MS1 run on HfTiIr6 [Fm-3m, no. 225] finished: density of states within about 0.2 eV of the Fermi level = 0.719 states/eV per atom